A (001) slab of monoclinic Ni3Ru4 [C2/m, No. 12] (22.8 Å thick) was studied in r2SCAN+rVV10, where its density of electronic states g(E) within roughly 0.2 eV on either side of the Fermi level equals 1.079 states/eV per atom. Within rMS-RPBEl, La2PtPd [R-3m] (remark: doubtful: it includes the strain energy of another functional's geometry) is found to have a formation energy per atom of -0.90 eV/atom.